Simulation summary

Crystal & Space group & System & Method & Electron affinity [eV] \\
\hline
BaSrO$_2$ & #166 & (11-20) surface plane, 3.8 Å film & r2SCAN & 0.9 \\